First-principles data

| Compound | Space group | Theory | Remark | net magnetic moment μ [μ_B/atom] |
|---|---|---|---|---|
| Au2Ag3 | I4/mmm | r2SCAN+rVV10 | - | 0.00 |
| Fe2BiGdO6 | Pmn21 | r2SCAN | the magnetic order is undecided | 0.00 |